First-principles data

1. YIn₄N₅ (space group I-4m2): HISS theoretical minimum vertical band gap 1.828 eV